WMoS4, sheet, +2.25% biaxial strain in its plane; PBEsol; strain-induced change in total energy: 14.81 meV atom⁻¹; avg. in-plane σ_2D (tension > 0): 3.695 N/m